Task: estimate the r2SCAN result for Rb2IrH7 (C2/c).
Answer: energy of formation -0.36 eV per atom

Task: estimate the r2SCAN+U shifted to the HSE06 gap result for PbV(PO4)2 (C2/m).
Answer: refractive index at 589 nm (along b) 1.92, refractive index at 589 nm (at 20° from c) 1.95 and refractive index at 589 nm (at 24° from a) 2.09

Task: estimate the r2SCAN+rVV10 result for K2As2P (Fmmm, orthorhombic).
Answer: distance to the next valence band 0.64 eV

Q: What does r2SCAN give for Ga4MgSr5 (P4/mmm, tetragonal)?
A: The field gradient Vzz (Mg) is 0.07 ×10²¹ V/m², the field gradient's asymmetry (Mg) is 0.00, the quadrupole coupling size (Mg) is 0.356 MHz and the highest NQR line (Mg) is 0.107 MHz.

Task: estimate the r2SCAN result for HfAgZn11 (C2/m).
Answer: reflectance (450 nm) 61 %, reflectance (550 nm) 59 %, reflectance (633 nm) 58 % and reflectance (650 nm) 58 %

Task: estimate the r2SCAN result for Ni2Y2Se (R-3m, rhombohedral).
Answer: elastic constant (C11) 149 GPa, elastic constant (C12) 76.6 GPa, elastic constant (C13) 56.3 GPa, elastic constant (C33) 150 GPa, elastic constant (C44) 32.5 GPa and elastic constant (C14) -7.8 GPa

Task: estimate the r2SCAN result for HfFe6Ge4Si2 (P6/mmm).
Answer: energy of formation -0.26 eV per atom

Task: estimate the r2SCAN result for Rh4ZnAl3 (I4/mmm).
Answer: states at the Fermi level per eV per atom of its element (Rh 4d) 0.24, states at the Fermi level per eV per atom of its element (Zn 3d) 0.009 and states at the Fermi level per eV per atom of its element (Al 3p) 0.088

Task: estimate the r2SCAN shifted to the HSE06 gap result for CaMg3GeN4 (Cm).
Answer: computed onset above band gap 0.45 eV, onset of direct absorption at 10 per μm 3.69 eV, direct absorption at 589 nm 0.00 per μm and efficiency of an ideal solar cell 0.5 μm thick by direct absorption 8.8 %

Task: estimate the r2SCAN result for Ti3La4O12 (R-3, rhombohedral).
Answer: electron density of states mass 7.9 m_e, effective density of conduction states at 300 K 5.5e+20 per cm³, distance to the next conduction band 0.00 eV, hole mass 2.6 m_e, hole density of states mass 4.5 m_e and effective density of valence states at 300 K 2.4e+20 per cm³

Q: What does r2SCAN+rVV10 give for GdCeSe4S2 (Amm2, orthorhombic)?
A: The plasma frequency is 6.03 eV, the rms Fermi velocity is 8.61 ×10⁵ m/s, the resistivity times mean free path is 17.6 ×10⁻¹⁶ Ω m², the highest plasma frequency is 7.39 eV, the resistivity times mean free path along best axis is 11.7 ×10⁻¹⁶ Ω m² and the spin polarisation of current is -25 %.

Task: estimate the r2SCAN result for PrPtSn (Pnma).
Answer: plasma frequency 3.27 eV, rms Fermi velocity 4.24 ×10⁵ m/s, resistivity times mean free path 20.9 ×10⁻¹⁶ Ω m², lowest plasma frequency 2.61 eV, highest plasma frequency 4.24 eV and resistivity times mean free path along best axis 12.0 ×10⁻¹⁶ Ω m²